Simulation summary

When a Si vacancy near the SiO$_{2}$ interface on both polar faces of 4H-SiC (model 3) (z = 5.8 Å on the 4H-SiC side of interface 1 (Si-face (0001) 4H-SiC against SiO$_{2}$), bonded to 4 C atoms) is calculated with HSE06 (remark: one site in one model; the defect moves or rebonds away from this site; includes a wider rearrangement of the stack; this method missed its lab check), the vertical +2 → +1 trap level referenced to the VBM of 4H-SiC is 1.69 eV, the reorganisation energy released in charge state +1 after vertical charge transition from +2 is 0.36 eV, the vertical +1 → +2 trap level referenced to the VBM of 4H-SiC is 0.96 eV, the reorganisation energy released in charge state +2 after vertical charge transition from +1 is 0.38 eV and the mass-weighted structural difference between the equilibrium geometries in charge states +2 and +1 is 0.8 amu^½ Å.